Simulation summary

Task: estimate the transition-state theory on r2SCAN+rVV10 (no better than guessing on published processes) result for the initial uptake of bis(tert-butylimido)bis(dimethylamido)molybdenum after the inhibitor butanal (100 Pa; a full layer wherever it stays) on clean Mo(110) vs. amorphous SiO$_{2}$ with 4.1 OH/nm² (gas-phase precursor at a pressure of 10 Pa) (remark: this method missed its lab check on sticking probabilities; first steps on ideal surfaces, not a film's selectivity; one patch of a glass that a learned potential made; the slab has a lower form; this approach missed its lab check on selectivity; uptake on Mo(110) may be too low; uptake on SiO2 may be too high).
Answer: log10 of the uptake rate ratio of Mo(110) to SiO$_{2}$ at 150 °C -66.7, log10 of the uptake rate ratio of Mo(110) to SiO$_{2}$ at 250 °C -56.1 and log10 of the uptake rate ratio of Mo(110) to SiO$_{2}$ at 350 °C -48.9